First-principles data

Crystal  Symmetry  Case  Theory  Remark  Result
rupture of the Si–N linkage upon HF2⁻ attack on SiF3–NHSiH3 (a molecular model of silicon nitride) in aqueous media  -  2 additional explicit water molecules, 1 M etchant, associative mechanism  ωB97M-V/C-PCM//B3LYP-D4  this method missed its lab check; the change with temperature is unreliable; a deeper minimum may come first, from which it would be higher; ωB97M-V's Si-N barriers are far below those from measured etch rates  log10 of the per-bond transition state theory rate in s⁻¹ at 80 °C in 1 M etchant 8.1
beta-silicon nitride  -  substitutional phosphorus impurity at the nitrogen site, 6h N site, q = -2, P in an off-site configuration  r²SCAN + T-matrix  not checked against measurements; the defect's scattering is probably a little low; a charged defect's resonance can depend on the cell's size; this method makes the pure crystal's conductivity far too high  frequency of the lowest phonon-scattering resonance, sharp or broad, determined from scattering phase shifts 4.5 THz
Ru(0001), with a quarter layer of O in hcp hollows (2×2)  -  band of the bend of CH bonded to two C and Ru (mixed with the skeletal bend at CH bonded to two C and Ru; the 7th highest in wavenumber of 7 such; 10 modes per cell) at the reacting site after the step RuCp2 → Ru(C5H5)* + C5H5*, 1.0 nm² cell  r²SCAN+rVV10  such values missed their lab check in r2SCAN+rVV10; the product may have lower forms  ω_harm (intensity-weighted mean) 797 cm⁻¹; harmonic wavenumber ν̃ of the deuterated analogue (D instead of H) 627 cm⁻¹
amorphous In-Ga-Zn oxide (In:Ga:Zn = 2:1:1)  -  O atom (neighbours Zn at 1.87 Å (which has 4 O), Ga at 1.95 Å (5 O), Zn at 2.07 Å (4 O), In at 2.28 Å (5 O); 2.17 Å from the defect) at an O vacancy (charge +2; the missing O was bonded to 1 In, 1 Ga and 2 Zn; nearest metals Zn at 1.9 Å, Ga at 2.0 Å, In at 2.0 Å, Zn at 2.7 Å and Zn at 3.7 Å)  r²SCAN with half a core hole  such values missed their lab check; a learned potential made the glass; includes a lasting rearrangement of the glass  defect-induced shift of the same atom's O K-edge onset -1.34 eV; O K-edge XAS spectral centroid relative to that of the same atom in the absence of the defect -0.39 eV
layered hexagonal (held flat) AlN with Mg on 8.33% of the cation sites and Si on 8.33% of the cation sites  -  clamped to the wurtzite phase's (0001) plane at 0% biaxial strain, one quasi-random Al40Mg4Si4N48 cell  LDA  not checked against measurements  total energy difference with respect to the wurtzite-phase film 387.7 meV per formula unit
alpha-aluminum oxide  -  pair made of a substitutional nitrogen impurity at the oxygen site and the copper interstitial, charge -1, spin 1/2, about C1 symmetry, nucleus: O with 4 Al at 1.87 to 1.99 Å, 1.91 Å from the atom with the most spin  DD-PBE0 on HSE06 geometries  this charge is never the stable one  ¹⁷O Fermi contact term -25.3 MHz; electron–nuclear dipolar coupling constant T for ¹⁷O (A∥ = A_iso + 2T) -2.25 MHz; ¹⁷O quadrupole coupling constant 2.89 MHz; local spin population from Voronoi analysis 0.015 electrons
diffusion of the pair of substitutional Al and a vacancy on Si sites along the Σ5 (310)[001] symmetric tilt grain boundary in fluorite NiSi2  -  -  PBEsol  not checked against measurements; a lower path may exist  Em along [001] 1.32 eV; Em along [1-30] 1.55 eV; lowest activation energy for migration along the boundary minus that in the bulk 0.01 eV; migration barrier in the easiest direction minus the bulk's, plus the segregation energy 0.35 eV
CaF2  Fm-3m  interstitial H next to interstitial H, charge 0, D3d symmetry, local vibrational mode: the highest of 3, mainly a stretch of H-H  r2SCAN  -  v = 0 → 1 transition wavenumber in this mode's one-dimensional anharmonic potential 4338 cm⁻¹; first-overtone band position including anharmonicity 8462 cm⁻¹; anharmonically corrected fundamental band position after exchange of both H for D 3113 cm⁻¹; anharmonicity-corrected H/D isotopic wavenumber ratio 1.394; anharmonic frequency shift relative to the harmonic value -4.6 %
gas-phase dissociation Fe(iPr-amd)2 → Fe(iPr-amd) + iPr-amd  -  iPr-amd: N,N'-diisopropylacetamidinato  ωB97M-V//ωB97X-D3(BJ)  not checked against measurements; a ground state's spin is unsure  bond strength (BDE, 0 K) 4.45 eV
hydroxyl-terminated monoclinic HfO2(-111) with 2.3 terminal and 2.3 bridged OH per nm²  -  those unreacted O-H bonds that were held in place (1 per cell) around the step (O)2HfCl2* + H2O → (O)2HfCl(OH)* + HCl (earlier: HfCl4 binds at O-H and loses Cl as HCl, then the grafted group loses Cl as HCl to another O-H), A_cell = 1.3 nm²  finite-field PBEsol  not checked against measurements; each bond is taken as a local mode  integrated molar absorption coefficient summed over their IR stretching bands (before the step, field normal to the surface) 11 km/mol
amorphous Ga-Zn oxide (Ga:Zn = 1:2)  -  O atom (bonded to 1 Ga and 3 Zn; 3.16 Å from the defect) at an O vacancy (charge +2; the missing O was bonded to 1 Ga and 2 Zn; nearest metals Zn at 2.3 Å, Zn at 2.6 Å, Ga at 2.9 Å, Zn at 3.1 Å and Zn at 3.1 Å)  LAK on r²SCAN geometries  such values missed their lab check; a learned potential made the glass  ¹⁷O quadrupole coupling constant (C_Q) -3.18 MHz
orthorhombic ordered Mg0.5Zn0.5O  No. 26  substitutional barium impurity at the magnesium site, alloy with ordered site occupancies  r²SCAN with HSE06 band edges  -  highest stable defect charge state 1 e; minimum stable charge q_min 0.00 e
coherently strained Si0.5Ge0.5 on (001) silicon  -  Si atom (bonded to 2 Si at 2.34 to 2.42 Å and 1 Ge at 2.42 Å; 2.0 Å from the defect's centre; 6.4 Å into the Si0.5Ge0.5 from the interface) at a Si vacancy (charge -2; 7.7 Å into the Si0.5Ge0.5 from the interface) in a stack  HSE06 ΔSCF  atoms' shifts narrowly missed their lab check; one small model of the interface; not converged with the cell's size; the frozen core made Si's shifts 12% too large in test molecules  Si 2p XPS peak shift towards higher binding energy from the mean peak position inside defect-free Si0.5Ge0.5 -0.98 eV
otherwise clean GaAs(001) surface in its c(4×4)α reconstruction  -  reaction AsH2C(CH3)3(g) + Cl* → AsHC(CH3)3* + HCl(g) (exchange with a surface group; the molecule's H atom bonds to the surface group's Cl atom, and the rest of the molecule stays on the surface) at a surface Ga atom, H adsorbed on an adjacent As atom, dimer at the centre of its block, A = 1.28 nm²  transition-state theory on r²SCAN+rVV10  not checked against measurements; the barrier may be largely the molecule's release from another site  log10 of the rate coefficient in s⁻¹ for crossing the barrier out of the adsorbed state at 400 °C 0.9; log10 of the rate coefficient in s⁻¹ for crossing the barrier out of the adsorbed state at 550 °C 3.2; log10 of the rate coefficient in s⁻¹ for crossing the barrier out of the adsorbed state at 700 °C 4.7
a-In–Ga–Zn–O with cation ratio In:Ga:Zn = 1:3:2  -  H atom (of a hydroxyl; nearest O at 1.002 and 1.68 Å; its O has Ga at 1.88 Å (which has 5 O), Zn at 1.96 Å (4 O)) at interstitial H (charge +1; as a hydroxyl; nearest metals Zn at 2.3 Å, Ga at 2.3 Å, Zn at 2.8 Å, Ga at 2.9 Å and Ga at 3.0 Å)  HSE06 on r²SCAN geometries  such values missed their lab check, which had only other elements; a learned potential made the glass; includes a lasting rearrangement of the glass  C_Q (e²qQ/h) of ²H 0.189 MHz; EFG asymmetry parameter η 0.12
H atom transfer from adsorbed SiH2Br to the Si-terminated Mo5Si3(110) surface, leaving SiHBr*  -  -  rev-vdW-DF2  -  dTS(Si-H), breaking bond 2.77 Å; abs(ν_imag) at the TS, rigid slab 627 cm⁻¹; q_ads(TS), net Bader charge -0.75 e; ZPE difference between transition state and initial state -0.07 eV
a-In–Ga–Zn–O with cation ratio In:Ga:Zn = 1:4:1  -  O atom (neighbours Ga at 1.88 Å (which has 4 O), Ga at 1.96 Å (5 O), Ga at 2.02 Å (5 O); 2.61 Å from the defect) at an O vacancy (charge +2; the missing O was bonded to 1 In and 2 Ga; nearest metals In at 1.8 Å, Ga at 2.2 Å, Ga at 2.5 Å, In at 3.2 Å and Ga at 3.5 Å), convolved with a 1 eV broadening function, energies calibrated on the observed peak of ZnO  r²SCAN with a full core hole  not checked against measurements; a learned potential made the glass; includes a lasting rearrangement of the glass  O K-edge absorption cross section at the 1st of 4 peaks 1.36 Mb; cross section at the 2nd of 4 maxima in the O K-edge NEXAFS 0.87 Mb; photoabsorption cross-section σ at the 3rd of 4 O K-edge peaks 0.71 Mb; photoabsorption cross-section σ at O K-edge peak 4 of 4 0.55 Mb
Bi at the Σ5 (310)[001] symmetric tilt grain boundary in bcc Mo  -  one solute atom per 0.78 nm²  PBEsol  the same calculation in r2SCAN missed its lab check  lowest segregation energy, referenced to a substitutional site in bulk Mo (negative values favour segregation) -1.27 eV
[Ti(C2O4)(H2O)4]+ in aqueous media  -  octahedral, doublet, ligand bound by 2 carboxyl O; ligand, in any protonation state: oxalate  ωB97M-V/SMD//B3LYP-D4 with 12 explicit outer waters  -  total outer-water charge (IAO) 0.48 e
single S atom inserted into amorphous TaN  -  in one cell, at the most stable site, with nearby atoms Ta 2.49, Ta 2.56, Ta 2.56, Ta 2.57, Ta 2.58, N 2.84, N 2.86, Ta 3.13 Å away, without zero-point energy  PBEsol on rescaled r²SCAN geometries  not checked against measurements; a cell of the glass isn't fully settled; a most stable site has a host atom moved to another place, and a lower one may have been missed; a learned potential made the glass  incorporation energy per atom at the most stable site (triplet S2 gas reference) -2.10 eV
one Ne atom on free-standing graphene with a trivacancy  -  in its physisorption well  HSE06-D3(BJ) on r²SCAN+rVV10 geometries  -  total magnetic moment 1 Bohr magnetons
W-doped rutile GeO2 (P42/mnm) with 2.08% of the Ge sites substituted (7.5×10²⁰ cm⁻³)  -  neutral dopants repeated periodically, r2SCAN lattice constants of the undoped host, site symmetry mmm (D2h), SOC neglected  LAK on r²SCAN geometries  not checked against measurements; another form is close in energy, and other methods may prefer it  first moment of the majority-spin W d-derived conduction-band level, measured from the VBM 3.90 eV; bottom of the majority-spin W d level in the conduction band, above the valence band edge 3.89 eV; maximum energy of the majority-spin W d-like conduction-band resonance above E_VBM 3.90 eV; filling of the majority-spin tungsten d level in the conduction band 0.0 %; share on W of the majority-spin W d level in the conduction band 78 %
tetragonal Os2Al3  No. 139  freestanding 0.66-nm-thick (110)-oriented thin film, number of atomic layers N = 3  RPBE on rescaled r²SCAN geometries  this method missed its lab check on elements' work functions  Φ 4.64 eV
amorphous InZnO_x (In/Zn = 1/2)  -  O atom (of a hydroxyl; neighbours In at 2.15 Å (which has 6 O), In at 2.16 Å (5 O); H at 1.005 Å; 1.01 Å from the defect) at interstitial H (charge +1; as a hydroxyl; nearest metals Zn at 2.2 Å, In at 2.5 Å, In at 2.7 Å, Zn at 2.8 Å and Zn at 2.9 Å)  r²SCAN with a full core hole  such values missed their lab check; a learned potential made the glass  defect-induced shift of the same atom's O K-edge onset 1.70 eV; O K-edge XAS spectral centroid relative to that of the same atom in the absence of the defect 0.88 eV
amorphous InGaZnO4 cooled from the melt at 3 K/ps  -  O atom (bonded to 2 In and 1 Ga; 3.02 Å from the defect) at an O vacancy (charge 0; the missing O was bonded to 2 In and 2 Zn; nearest metals In at 1.9 Å, In at 1.9 Å, Zn at 2.2 Å, Zn at 2.3 Å and Ga at 3.4 Å)  r2SCAN  such values missed their lab check; a learned potential made the glass  ¹⁷O quadrupole coupling constant (C_Q) 5.07 MHz; EFG asymmetry parameter η 0.35
cubic copper  No. 225  zinc impurity atom on the (111) facet, vicinal (332) face without reconstruction, 11.7 Å terraces separated by close-packed B ledges (triangular microfacets), one ledge-attached Zn adatom per 7.6 Å of ledge  PBEsol  converged only to about 0.04 eV  work function change relative to the clean surface -0.08 eV
the aqueous cleavage of the Si-O bond of Si(CH2NH2)(OH)2-OSiH3 (a cluster model of a low-k film or a silane's monolayer) by water  -  3 further explicit waters, in pure water, associative path  LC-ωPBE-D3(BJ)/SMD//B3LYP-D4  this method missed its lab check  Gibbs free energy of the reactant complex relative to the separated reactants at 25 °C -4.4 kJ/mol; Gibbs free energy of the first transition state (Si-O bond formation and H transfer) relative to the separated reactants at 25 °C 49.3 kJ/mol; Gibbs energy of the addition intermediate at 25 °C measured from the isolated reactants 11.9 kJ/mol; ΔG_TS2 relative to the free reactants (Si-O breaking, T = 25 °C) 38.9 kJ/mol; Gibbs free energy of the product complex relative to the separated reactants at 25 °C 1.6 kJ/mol
tetragonal STO  -  substitutional palladium impurity at the titanium site, charge -2, spin 1, about Ci symmetry, nucleus: Pd with 6 O at 2.12 Å, part of the defect and with the most spin  DD-PBE0 on HSE06 geometries  some of the distortion may be the host's own  local spin population from Voronoi analysis 1.345 electrons
unsupported 6-cation-layer (100) slab cleaved from ferroelectric o-Hf0.5Zr0.5O2 (Pca21)  -  polar axis along c, alternating Hf and Zr planes, 2 H2O adsorbed per 26 Å² surface cell on each side  one-shot HSE06 on r²SCAN+rVV10 orbitals and geometries  the same calculation in r2SCAN+rVV10 missed its lab check  surface energy γ (mean of both faces, relative to the crystal and free H2O at 0 K) 0.01 J/m2
amorphous InZnO_x (In/Zn = 1/3)  -  O atom (bonded to 4 In at 2.11 to 2.51 Å), defect-free, melt-quenched sample 6  HSE06 on r²SCAN geometries  such values missed their lab check; a learned potential made the glass  ¹⁷O quadrupole coupling constant (C_Q) 2.12 MHz
amorphous In-Ga-Zn oxide (In:Ga:Zn = 5:1:6)  -  O atom (of a hydroxyl; neighbours Zn at 2.01 Å (which has 4 O), In at 2.21 Å (6 O), In at 2.22 Å (6 O); H at 0.984 Å; 0.98 Å from the defect) at interstitial H (charge +1; as a hydroxyl; nearest metals Zn at 2.4 Å, Ga at 2.5 Å, In at 2.7 Å, In at 2.7 Å and In at 3.0 Å), 1 eV broadening, energy scale calibrated to ZnO's measured peak  r²SCAN with a full core hole  such values missed their lab check; a learned potential made the glass; includes a lasting rearrangement of the glass  O K-edge absorption threshold (taken at a cross-section of 0.25 Mb) 533.91 eV; center of gravity of the O K-edge absorption from 528 to 548 eV 539.37 eV; photon energy at the only peak of the oxygen K-edge X-ray absorption spectrum 539.0 eV
aqueous oxidation of the Si-Si bond of SiH2-SiH2 in the ring SiH2(SiH2)5 (a cluster model of amorphous silicon) by H2O2  -  extra explicit H2O: 3, etchant: 1 mol/L, path: alternative to lowest found, mechanism: multistep oxidation  r²SCAN-D4/SMD//B3LYP-D4  this method missed its lab check  Gibbs energy of activation at 25 °C taken as the largest increase from the reactants or any preceding minimum 91.2 kJ/mol